Computed values

HSE12s predicts that Ta4MoWFe2 intermetallic (P4/mmm) (periodic 1/1 multilayer) has a magnetization M of 0.37 μ_B/atom.